First-principles data

Compound  Symmetry  System  Method  Remark  Result
PbRb₂O₃  #36  -  r²SCAN  -  formation energy per atom -1.35 eV per atom
AuSrBaSb(112) surface  #129  -  r²SCAN  -  specific surface energy 0.54 J/m^2
LiAgMgGeTe4  I-4  -  HSE  -  theoretical minimum direct energy gap 1.73 eV
CrFe2B12  Pnnm  -  r²SCAN  -  bulk elastic modulus 276 GPa
ULiN₂  #141  -  r²SCAN  -  theoretical bandgap 0.56 eV
VGdO₄(310) surface  #141  -  r²SCAN  -  specific surface energy 0.77 J/m^2
IrO3  P6322  (10-10) surface  r²SCAN  -  specific surface energy 1.11 J/m^2
HoNaF₄  #2  -  r2SCAN0  4f moments left out  total magnetic moment per atom 0.00 μ_B/atom
ZrNiBeB  Cmcm  -  r²SCAN  -  volumetric mass density 6.15 g/cm3; cohesive energy 5.56 eV per atom; total density of states (TDOS) at EF 0.564 per eV per atom
Zn₂Te₇O₁₆(110) surface  #5  -  r²SCAN  -  specific surface energy 0.26 J/m^2
Sc2Mo3GeB2  I-42m  element: Ge  a learned potential, harmonic, on a structure that the potential relaxed and DFT didn't  -  minimum optical mode frequency at Γ from a machine-learning force field (MLFF, imaginary modes negative) 141 cm⁻¹; maximum phonon frequency at Γ from a machine-learned interatomic potential (no NAC) 578 cm⁻¹; lowest vibrational wavenumber among modes that double the unit cell (machine-learned force field, negative when imaginary) 100 cm⁻¹; most negative phonon frequency (MLIP, 0 if no imaginary modes) 0 cm⁻¹; highest phonon frequency from a machine-learned interatomic potential 578 cm⁻¹; mean phonon frequency ⟨ω⟩ (MLIP) 299 cm⁻¹
Al₂CS  #122  -  r2SCAN with the gap of HSE06, with independent particles  -  film k at 532 nm 0.00; film RI at 532 nm 2.54
Fe₂Pr₂O₃S₂  #139  -  PBEsol+DMFT at 600 K with no U on the anions  4f levels left out  photon energy at which an insulator's DMFT absorption coefficient reaches 5 μm⁻¹ 2.8 eV; DMFT absorption coefficient at 633 nm 0.9 per μm; reflectivity at 633 nm (DMFT) 21 %; paramagnetic band gap in the DMFT optical calculation 1.5 eV; DMFT-calculated solar absorptivity at a film thickness of 200 nm 22 %
cubic spinel In₅AgS₈  #216  temperature: 300  derived from AMSET without the carriers' screening of phonons (r2SCAN's bands fitted to HSE06's, with spin-orbit coupling), and from the phonons' Boltzmann equation (r2SCAN)  -  peak p-type ZT at 600 K with the lattice thermal conductivity scaled from 300 K 0.49
Cu2ZnSnTe2Se2  C2  -  r2SCAN+rVV10  -  G 25 GPa; tensile modulus 66 GPa
In₅Cs₉As₈  #68  -  r2SCAN+rVV10  -  formation energy per atom -0.59 eV per atom